Simulation summary

CrB-type VB in Cmcm, (001) surface, 10.4 Å film | DFT-LDA | density of states within about 0.2 eV of the Fermi level 0.481 states/eV per atom
TaNbS2Se2 in C2/m, No. 12, 2D form, 2-layer-thick film | DFT-LDA | density of states within about 0.2 eV of the Fermi level 0.519 states/eV per atom
PdNiTe4 in C2/m, (010) surface, 8.0 Å film | DFT (PBE) | density of states within about 0.2 eV of the Fermi level 0.637 states/eV per atom
Pt2GeSi(0 1 0) surface in P21/m, No. 11, 3.6 Å slab | revPBE | density of states within about 0.2 eV of the Fermi level 0.622 states/eV per atom
In6Al in C2/m, (100) surface, 11.7 Å film | r2SCAN meta-GGA | density of states within about 0.2 eV of the Fermi level 0.432 states/eV per atom
CoNi2, thin film exposing the (0001) face, ~12 Å thick ({111} of the parent cubic lattice), outermost Ni replaced by Ru | DFT-LDA | density of states within about 0.2 eV of the Fermi level 1.447 states/eV per atom | spin polarisation near the Fermi level -25.94 % | largest spin moment on one atom 1.101 μB
NaCl-type lanthanum phosphide | PW91 (remark: doubtful) | density of states within about 0.2 eV of the Fermi level 0.097 states/eV per atom
rhombohedral Bi in R-3m, (10-11) surface, 11.1 Å film | DFT (PBE) (remark: doubtful) | density of states within about 0.2 eV of the Fermi level 0.247 states/eV per atom
CSi3 in R3m, (11-20) surface, 6.8 Å film | r2SCAN meta-GGA | density of states within about 0.2 eV of the Fermi level 0.196 states/eV per atom
AlGaP2 in Pmmn, No. 59 | DFT (PBEsol) | density of states within about 0.2 eV of the Fermi level 0.447 states/eV per atom
TaWMo2(0 1 0) surface in Cmm2, No. 35, 4.6 Å slab | DFT-LDA | density of states within about 0.2 eV of the Fermi level 0.994 states/eV per atom
HfTiN(0 1 0) surface in Cmmm, No. 65, 11.2 Å slab | r2SCAN meta-GGA | density of states within about 0.2 eV of the Fermi level 0.765 states/eV per atom